Computed values

* Rb2Pd [Fm-3m, #225]: r2SCAN B_0 11 GPa
* AcPb3 [Cmcm]: r2SCAN B_0 46 GPa
* SnP2S6 [R3, #146]: r²SCAN+rVV10 B_0 25 GPa
* Ni5Al6O14 [P-1, #2]: r2SCAN B_0 211 GPa
* SrCu4Zn2 [P21/c]: r2SCAN B_0 77 GPa
* CaMg2Rh [Pnma, #62]: r2SCAN B_0 57 GPa
* Ti3P2Se [P63/mmc, #194]: r2SCAN B_0 109 GPa
* RuAs [P63/mmc, #194]: r2SCAN B_0 194 GPa
* SrNi2Sb4 [I4/mmm, #139]: r2SCAN B_0 60 GPa
* Li2Cd3GeTe4S2 [P1, #1]: r2SCAN B_0 28 GPa
* Hf2InC MAX phase: r2SCAN B_0 139 GPa
* YThB5 [P21/c, #14]: r2SCAN B_0 141 GPa
* NpWO6 [P4, #75]: r²SCAN+U B_0 69 GPa
* ordered In0.5Al0.5P [Pmn21, #31]: r²SCAN+rVV10 B_0 81 GPa
* Sr3Al2Si3O12 [Ia-3d, #230]: r2SCAN B_0 163 GPa
* CdSb2 [P21/c, #14]: r²SCAN+rVV10 B_0 38 GPa
* K3TaNb2(BO3)6 [P-1, #2]: r2SCAN B_0 58 GPa
* TiNbS4 [P2/m, #10]: r²SCAN+rVV10 B_0 46 GPa
* ScInS2 [R-3m, #166]: r²SCAN+rVV10 B_0 55 GPa
* Sc2VRu3 [P63/mmc, #194]: r2SCAN B_0 180 GPa
* NaCaTi2W2Co4GeAs5 [Pm, #6]: r2SCAN B_0 104 GPa
* Ti2Nb2O9 [Pmmn, #59]: r2SCAN B_0 124 GPa
* CaAlSi4 [R-3m, #166]: r2SCAN B_0 72 GPa
* Y4PtGa12 [Im-3m, #229]: r2SCAN B_0 88 GPa